We ran ωB97M-V//PBE0-D3(BJ) on the gas-phase reaction SiH3OH → SiH2O + H2 (remark: not checked against measurements) and found that its reaction enthalpy at 298 K is 189.0 kJ/mol.
When the gas-phase reaction HfCp2Cl2 + Si(O)(OSiH3)2 → Hf(OSi(OSiH3)2(cyclo[CHCHCHCHCH]))CpCl2 (second reactant: a molecular model of a silanone, which is an Si=O; surface modeled: silica) is calculated with r2SCAN-D4//ωB97X-D3(BJ) (remark: not checked against measurements), the reaction enthalpy at 298 K is -245.8 kJ/mol.